Simulation summary

formula; case; functional; remark; result
SiMe3(OEt) adsorbed on amorphous SiO2 with 4.1 F per nm²; adsorbed as the whole molecule, 0.69 per square nanometre; HSE06-D3//r2SCAN+rVV10; "not checked against measurements; one small patch, and a learned potential made the glass; the surface is metastable, as it has a lower form"; adsorption energy (negative if bound) -0.73 eV
Hacac adsorbed on Mo(110); Hacac: acetylacetone (enol); optB88-vdW//rev-vdW-DF2; the same calculation in rev-vdW-DF2 missed its lab check; "adsorption energy (negative if bound) -2.45 eV; formation energy (against CH4(g), H2O(g) and H2(g)) 2.78 eV"
EtOH adsorbed on amorphous Al2O3 with 7.2 OH per nm²; adsorbed as the whole molecule, 0.90 per square nanometre; RPBE-D3//r2SCAN+rVV10; "not checked against measurements; one small patch, and a learned potential made the glass; the surface is metastable, as it has a lower form"; adsorption energy (negative if bound) -0.97 eV
PhSH adsorbed on bare TiN(100); coverage 0.86 per nm², intact; rev-vdW-DF2; the same calculation in r2SCAN+rVV10 missed its lab check; adsorption energy (negative if bound) -1.03 eV
pyridine adsorbed on Ge(100)-(2×1), with one OH and one H on each dimer, and every OH on the same side of the row; adsorbed as the whole molecule, 0.78 per square nanometre; r2SCAN+rVV10; not checked against measurements; adsorption energy (negative if bound) -0.69 eV
adsorbed CH3F on β-Si3N4(0001) with surface densities of 6.0 nm⁻² NH2 and 6.0 nm⁻² NH; adsorbed as the whole molecule, 0.67 per square nanometre; rev-vdW-DF2//r2SCAN+rVV10; not checked against measurements; adsorption energy (negative if bound) -0.23 eV
Si2H6 adsorbed on a freestanding MoS2 monolayer with one S vacancy per 16 top-layer S sites; adsorbed as the whole molecule, 0.72 per square nanometre; HSE06-D3//r2SCAN+rVV10; "not checked against measurements; at best metastable, as a reacted form is lower in r2SCAN+rVV10"; adsorption energy (negative if bound) -0.56 eV
tricarbonyl(1,3-cyclohexadiene)ruthenium adsorbed on Ru(0001), with a full layer of H in fcc hollows; adsorbed as the whole molecule, 0.99 per square nanometre; rev-vdW-DF2; not checked against measurements; adsorption energy (negative if bound) -0.53 eV
N2 on hydroxyl-covered monoclinic HfO2 (-111) with μ1-OH, bridging OH and H2O densities of 2.3, 2.3 and 2.3 nm⁻², respectively; adsorbed as the whole molecule, 0.76 per square nanometre; rev-vdW-DF2//r2SCAN+rVV10; not checked against measurements; adsorption energy (negative if bound) -0.22 eV
SiF(CH3)3 adsorbed on the Pt (111) facet; -; RPBE//rev-vdW-DF2; the same calculation in rev-vdW-DF2 missed its lab check; "adsorption energy (negative if bound) 0.31 eV; formation energy (against CH4(g), SiH4(g), HF(g) and H2(g)) 0.05 eV"
Me3SiCl on pristine In0.5Ga0.5As(110); adsorbed as the whole molecule, 0.69 per square nanometre; HSE06-D3//r2SCAN+rVV10; "the same calculation in r2SCAN+rVV10 missed its lab check; the alloy is an ordered stand-in"; adsorption energy (negative if bound) -0.83 eV
PH3 surface species on a Mo3Si(110) slab with silicon termination; -; RPBE//rev-vdW-DF2; the same calculation in rev-vdW-DF2 missed its lab check; adsorption energy (negative if bound) -0.82 eV
RuCpEt(CO)2 adsorbed on Si(100)-(2×1), with one OH and one H on each dimer, and every OH on the same side of the row; adsorbed as the whole molecule, 0.85 per square nanometre; r2SCAN+rVV10; not checked against measurements; adsorption energy (negative if bound) -0.66 eV
CH3F on Al-terminated gamma-TiAl(110); -; r2SCAN+rVV10//rev-vdW-DF2; "the same calculation in rev-vdW-DF2 missed its lab check; the slab's lower magnetic state isn't used"; "adsorption energy (negative if bound) -0.33 eV; formation energy (against CH4(g), HF(g) and H2(g)) 0.87 eV"
CO adsorbed on the Rh (211) facet; -; r2SCAN+rVV10//rev-vdW-DF2; "the same calculation in rev-vdW-DF2 missed its lab check; the slab's lower magnetic state isn't used"; "adsorption energy (negative if bound) -2.37 eV; formation energy (against CH4(g), H2O(g) and H2(g)) 0.70 eV"
HBr surface species on a Mo5Si3(110) slab with silicon termination; -; RPBE//rev-vdW-DF2; the same calculation in rev-vdW-DF2 missed its lab check; adsorption energy (negative if bound) 0.08 eV